Calculations on carbon replacing oxygen complexed with zirconium replacing hafnium in baddeleyite-type HfO2 (charge +3, spin 1/2, on the O site with 3 Hf at a mean 2.08 Å, about C1 symmetry, nucleus: Hf with 7 O at 2.07 to 2.20 Å, 2.91 Å from the atom with the most spin) with DD-PBE0 on HSE06 geometries yield a net spin on the atom (in its Voronoi cell) of 0.008 electrons.

Calculations on lanthanum replacing zirconium complexed with tungsten replacing hafnium in hafnium zirconium oxide HfZrO4 (Pc, #7) (polar orthorhombic phase, Hf and Zr in alternate (001) planes, charge -3, spin 1, about C1 symmetry, nucleus: Hf with 7 O at 2.06 to 2.24 Å, 3.34 Å from the atom with the most spin) with PBEsol on HSE06 geometries yield a net spin on the atom (in its Voronoi cell) of 0.030 electrons.

Calculations on B on C's site next to vanadium (V, which isn't a vacancy) on Si's site in 4H-SiC (P63mc) (4H polytype, charge -1, spin 1/2, on the quasi-cubic site of C and the quasi-cubic site of Si, about Cs symmetry, nucleus: Si with 4 C at 1.86 to 1.89 Å, 3.11 Å from the atom with the most spin, mean of 2 alike) with DD-PBE0 on HSE06 geometries (remark: a mean over unlike nuclei or directions; sensitive to the k-mesh) yield a net spin on the atom (in its Voronoi cell) of 0.009 electrons.

With PBEsol on HSE06 geometries, we obtain for sulfur replacing oxygen in monoclinic O2Zr (charge -1, spin 1/2, on the O site with 3 Zr at a mean 2.09 Å, about C1 symmetry, nucleus: Zr with 7 O at 2.06 to 2.30 Å, 5.63 Å from the atom with the most spin) a net spin on the atom (in its Voronoi cell) of 0.009 electrons.

Calculations on aluminum replacing yttrium complexed with zirconium replacing yttrium in cubic O3Y2 (charge 0, spin 1/2, on the Y site with 6 O at a mean 2.28 Å and the Y site with 6 O at a mean 2.28 Å, about C1 symmetry, nucleus: Y with 6 O at 2.24 to 2.42 Å, with the most spin) with DD-PBE0 on HSE06 geometries yield a net spin on the atom (in its Voronoi cell) of 0.200 electrons.

With r2SCAN on HSE06 geometries, we obtain for Mn on Hf's site in HfSiO4 (I41/amd) (charge +1, spin 2, about Cs symmetry, nucleus: Si with 4 O at 1.59 to 1.64 Å, 2.64 Å from the atom with the most spin) (remark: the ground state is unsure) a net spin on the atom (in its Voronoi cell) of 0.004 electrons.

With DD-PBE0 on HSE06 geometries, we obtain for chlorine replacing oxygen complexed with silicon replacing aluminum in corundum (Al2O3) (charge +1, spin 1/2, about C1 symmetry, nucleus: Si with 3 O at 1.68 to 1.73 Å and 1 Cl at 2.38 Å, part of the defect and with the most spin) (remark: this charge is never the stable one) a net spin on the atom (in its Voronoi cell) of 0.524 electrons.

With HSE06, we obtain for tungsten replacing gallium in gallium arsenide GaAs (charge +1, spin 1, about Td symmetry, nucleus: Ga with 4 As at 2.45 to 2.49 Å, 4.04 Å from the atom with the most spin, mean of 12 alike) a net spin on the atom (in its Voronoi cell) of 0.021 electrons, a net s spin on the atom (in its PAW sphere) of 0.007 electrons and a net p spin on the atom (in its PAW sphere) of 0.015 electrons.

With r2SCAN on HSE06 geometries, we obtain for Ru on C's site in C (Fd-3m) (charge -1, spin 1/2, about C3v symmetry, nucleus: C with 4 C at 1.52 to 1.55 Å, 4.03 Å from the atom with the most spin, mean of 3 alike) a net spin on the atom (in its Voronoi cell) of 0.011 electrons.

Calculations on fluorine replacing oxygen complexed with fluorine replacing oxygen in rutile O2Ti (charge 0, spin 1, about C2 symmetry, nucleus: Ti with 6 O at 1.87 to 2.03 Å, 2.87 Å from the atom with the most spin, mean of 2 alike) with DD-PBE0 on HSE06 geometries yield a net spin on the atom (in its Voronoi cell) of 0.103 electrons.

With r2SCAN on HSE06 geometries, we obtain for gold on a lattice site complexed with sulfur on a lattice site in Si (charge 0, spin 1/2, about Cs symmetry, nucleus: Si with 3 Si at 2.32 to 2.36 Å and 1 Au at 2.38 Å, 2.38 Å from the atom with the most spin, mean of 2 alike) a net spin on the atom (in its Voronoi cell) of 0.181 electrons.

With DD-PBE0 on HSE06 geometries, we obtain for yttrium replacing aluminum complexed with the nitrogen vacancy in aluminum nitride AlN (charge -2, spin 1/2, about Cs symmetry, nucleus: Y with 4 N at 2.22 to 2.90 Å, part of the defect and with the most spin) a net spin on the atom (in its Voronoi cell) of 0.258 electrons.

With HSE06, we obtain for Zn on La's site in hexagonal La2O3 (P-3m1) (charge 0, spin 1/2, about Cs symmetry, nucleus: La with 7 O at 2.32 to 2.84 Å, 5.28 Å from the atom with the most spin, mean of 2 alike) (remark: a lower, rearranged state exists) a net spin on the atom (in its Voronoi cell) of 0.000 electrons.

With HSE06, we obtain for Mn on Ti's site in tetragonal SrTiO3 (I4/mcm) (charge 0, spin 3/2, about C1 symmetry, nucleus: Mn with 6 O at 1.86 to 1.96 Å, part of the defect and with the most spin) (remark: some of the distortion may be the host's own; its structure isn't quite that of the measured centre) a net spin on the atom (in its Voronoi cell) of 2.887 electrons, a net s spin on the atom (in its PAW sphere) of 0.015 electrons, a net p spin on the atom (in its PAW sphere) of 0.027 electrons and a net d spin on the atom (in its PAW sphere) of 2.853 electrons.

With HSE06, we obtain for La on Zr's site in ZrSiO4 (I41/amd) (charge +1, spin 1, about C1 symmetry, nucleus: Si with 4 O at 1.60 to 1.65 Å, 1.65 Å from the atom with the most spin) (remark: the defect's images may have set the spin's place) a net spin on the atom (in its Voronoi cell) of -0.008 electrons, a net s spin on the atom (in its PAW sphere) of -0.003 electrons, a net p spin on the atom (in its PAW sphere) of -0.007 electrons and a net d spin on the atom (in its PAW sphere) of 0.001 electrons.

Calculations on hafnium replacing silicon complexed with the nitrogen vacancy in beta-N4Si3 (charge 0, spin 1/2, on the N site with 3 Si at a mean 1.73 Å, about Cs symmetry, nucleus: Si with 3 N at 1.75 Å, 2.76 Å from the atom with the most spin) with r2SCAN on HSE06 geometries yield a net spin on the atom (in its Voronoi cell) of 0.203 electrons.